Computed values

Formula; Case; Theory; Remark; Result
reaction Ti(CH3)2(NH3)Cp2* → Ti(CH3)(NH3)Cp2* + CH3* on N/Ti-terminated TiN(100); -; RPBE//rev-vdW-DF2; this method puts whole depositions too far uphill; reaction energy (each species adsorbed separately) -0.74 eV
amorphous gallium zinc oxide with an atomic Ga:Zn ratio of 1:5; "Ga atom (with a share of the trapped electrons; neighbours O at 1.86, 1.90 and 1.91 Å; nearest metal Zn at 2.40 Å; 1.45 Å from the defect) at an O vacancy (charge 0; the missing O was bonded to 1 Ga and 3 Zn; nearest metals Ga at 1.4 Å, Zn at 1.7 Å, Zn at 2.0 Å, Zn at 2.3 Å and Zn at 3.4 Å)"; LAK on r²SCAN geometries; "such values missed their lab check; a learned potential made the glass"; "quadrupole coupling C_Q of ⁷¹Ga -14.6 MHz; field-gradient asymmetry η 0.14"
the aqueous cleavage of the Si-N bond of Si(NHSiH3)(NH2)2-NH2 (a cluster model of silicon nitride) by F⁻ with NH4⁺; 3 further explicit waters, etchant at 1 mol/L, its parts already together, an alternative to the lowest path found, associative path; r²SCAN-D4/SMD//B3LYP-D4; "this method missed its lab check; ωB97M-V's Si-N barriers are far below those from measured etch rates"; Gibbs energy barrier at 25 °C (largest rise from the reactants or any minimum reached first) 38.1 kJ/mol
amorphous Ga-Zn oxide (Ga:Zn = 2:1); "H that isn't a hydroxyl's at an O vacancy holding one H (charge 0; with one electron trapped on metals)"; DFT-r2SCAN; "not checked against measurements; a learned potential made the glass; such forms are almost never the stable ones; some sites may ionize in a larger cell; some sites aren't minima in HSE06"; "isotropic ¹H hyperfine coupling (mean over 26 sites) 58 MHz; isotropic ¹H hyperfine coupling (lowest of 26 sites) 1.0 MHz; isotropic ¹H hyperfine coupling (highest of 26 sites) 165 MHz; scatter (1σ) of the isotropic ¹H hyperfine coupling (over 26 sites) 54 MHz; isotropic ¹H hyperfine coupling (mean over the 3 sites where it's bonded to 1 Ga) 35 MHz; isotropic ¹H hyperfine coupling (mean over the 9 sites where it's bonded to 2 Ga) 71 MHz"